Computed values

1. the reaction Rh(hfac)(CO)2* → Rh(CO)2* + hfac* on Rh(111), hfac: hexafluoroacetylacetonate: harmonic transition-state theory on r2SCAN+rVV10//rev-vdW-DF2 (remark: the same calculation in rev-vdW-DF2 missed its lab check on barriers; a ligand is bound by another atom than usual; the slab's lower magnetic state isn't used) log₁₀(k_−1/s⁻¹), reverse step, per site with θ = 1 for each reacting adsorbate, T = 300 °C 6.1
2. CH₃OH(a) → CH₂OH(a) + H(a) on the Mo(110) surface with a preadsorbed oxygen density of 10.7 atoms/nm², 1.12 nm² surface supercell: harmonic transition-state theory on r2SCAN+rVV10//rev-vdW-DF2 (remark: the same calculation in rev-vdW-DF2 missed its lab check on clean surfaces' barriers; the layer rearranges into a lower form than its reference; the layer has a lower arrangement that the search missed) log₁₀(k_−1/s⁻¹), reverse step, per site with θ = 1 for each reacting adsorbate, T = 300 °C 3.6
3. dissociation of adsorbed AlH(CH₃)₂ into adsorbed AlH(CH₃) and CH₃ on I-precovered, Al-terminated θ-CuAl₂(001) (6.8 I/nm²), 1.46 nm² surface supercell: harmonic transition-state theory on optB88-vdW//rev-vdW-DF2 (remark: the same calculation in rev-vdW-DF2 missed its lab check on clean surfaces' barriers; the surface itself rearranges) log₁₀(k_−1/s⁻¹), reverse step, per site with θ = 1 for each reacting adsorbate, T = 300 °C 3.8, log10 of the reactive sticking coefficient at 300 °C, neglecting site blocking by the layer -5.2
4. the reaction cyclo[C(C(CH2)(CH3))CHCHC(CH3)(O)CHCH]* + O* → cyclo[C(C(CH)(CH3))CHCHC(CH3)(O)CHCH]* + OH* on Ru(10-11): harmonic transition-state theory on optB88-vdW//rev-vdW-DF2 (remark: the same calculation in rev-vdW-DF2 missed its lab check on barriers) log₁₀(k_−1/s⁻¹), reverse step, per site with θ = 1 for each reacting adsorbate, T = 300 °C 4.2
5. O₃* → O₂* + O* on acac-precovered Ir(111) (1.9 acac/nm²), 1.61 nm² cell, acac: acetylacetonate: harmonic transition-state theory on rev-vdW-DF2 (remark: this method missed its lab check on clean surfaces' barriers; an adsorbed state may be short-lived; no saddle was found on the path) log₁₀(k_−1/s⁻¹), reverse step, per site with θ = 1 for each reacting adsorbate, T = 300 °C -6.0
6. reaction Si3H8* → SiH3SiH2SiH2* + H* on Si-terminated tetragonal MoSi2(112) precovered with 3.6 (Cp) per nm², 1.65 nm² surface supercell: harmonic transition-state theory on RPBE//rev-vdW-DF2 (remark: the layer rearranges into a higher form than its reference, and a lower one may exist; the search may have missed a lower arrangement of the layer) log₁₀(k_−1/s⁻¹), reverse step, per site with θ = 1 for each reacting adsorbate, T = 300 °C 3.5, log10 of the reactive sticking coefficient at 300 °C, neglecting site blocking by the layer -23.1
7. adsorbed H₂O + adsorbed I → adsorbed HI + adsorbed OH on Al-terminated NiAl(100): harmonic transition-state theory on optB88-vdW//rev-vdW-DF2 (remark: the same calculation in rev-vdW-DF2 missed its lab check on barriers; no saddle was found on the path) log₁₀(k_−1/s⁻¹), reverse step, per site with θ = 1 for each reacting adsorbate, T = 300 °C 13.0
8. the reaction SiH2Cl2* → SiH2Cl* + Cl* on Ru/Si-terminated CsCl-type RuSi(110) precovered with 6.2 CO per nm², 0.97 nm² cell: harmonic transition-state theory on r2SCAN+rVV10//rev-vdW-DF2 (remark: the same calculation in rev-vdW-DF2 missed its lab check on clean surfaces' barriers; the surface itself rearranges) log₁₀(k_−1/s⁻¹), reverse step, per site with θ = 1 for each reacting adsorbate, T = 300 °C 3.8
9. surface I-transfer reaction Al(CH₃CH(CH₂)CH₃)3* + ZrI₄* → Al(CH₃CH(CH₂)CH₃)3I* + ZrI₃* on ZrAl₃(110) (D023 structure, Al-terminated): harmonic transition-state theory on optB88-vdW//rev-vdW-DF2 (remark: the same calculation in rev-vdW-DF2 missed its lab check on barriers; an adsorbate has partly split; only an estimate, as no saddle converged; a reactant or product has no intact minimum) log₁₀(k_−1/s⁻¹), reverse step, per site with θ = 1 for each reacting adsorbate, T = 300 °C 6.3
10. elementary step *SiHI₃ → *SiI₃ + *H on the Ni/Si-terminated (010) facet of NiSi in the cell setting with b < a < c: harmonic transition-state theory on r2SCAN+rVV10//rev-vdW-DF2 (remark: the same calculation in rev-vdW-DF2 missed its lab check on barriers; an adsorbate has partly split; no saddle was found on the path; a reactant or product has no intact minimum) log₁₀(k_−1/s⁻¹), reverse step, per site with θ = 1 for each reacting adsorbate, T = 300 °C 9.7
11. the reaction AlH(CH3)2* → Al(CH3)2* + H* on Al-terminated RuAl(100) precovered with 1.9 dmbd per nm², 1.61 nm² cell, dmbd: 2,3-dimethylbutadiene: harmonic transition-state theory on optB88-vdW//rev-vdW-DF2 (remark: the same calculation in rev-vdW-DF2 missed its lab check on clean surfaces' barriers; the program warned about an electronic state) log₁₀(k_−1/s⁻¹), reverse step, per site with θ = 1 for each reacting adsorbate, T = 300 °C 6.7
12. the reaction AlH2(acac)* → AlH2* + acac* on Pt(111), acac: acetylacetonate: harmonic transition-state theory on r2SCAN+rVV10//rev-vdW-DF2 (remark: the same calculation in rev-vdW-DF2 missed its lab check on barriers; a bond is so stretched that an adsorbate may be little more than its pieces; the path may rise further; only an estimate, as no saddle converged; further bonds break past the saddle) log₁₀(k_−1/s⁻¹), reverse step, per site with θ = 1 for each reacting adsorbate, T = 300 °C -1.4
13. reaction Ni(tmeda)(C2H5)Cl* + H* → Ni(tmeda)Cl* + C2H6* on Al-terminated Ni2Al3(10-11), tmeda: tetramethylethylenediamine: harmonic transition-state theory on r2SCAN+rVV10//rev-vdW-DF2 (remark: the same calculation in rev-vdW-DF2 missed its lab check on barriers) log₁₀(k_−1/s⁻¹), reverse step, per site with θ = 1 for each reacting adsorbate, T = 300 °C -11.5
14. reaction SiH3CH3* → CH3* + SiH3* on Si-terminated IrSi(011) (axes b < a < c) precovered with 2.5 CH2CHCH2 per nm², 1.57 nm² surface supercell: harmonic transition-state theory on r2SCAN+rVV10//rev-vdW-DF2 (remark: the same calculation in rev-vdW-DF2 missed its lab check on clean surfaces' barriers; the layer rearranges into a higher form than its reference, and a lower one may exist) log₁₀(k_−1/s⁻¹), reverse step, per site with θ = 1 for each reacting adsorbate, T = 300 °C -17.6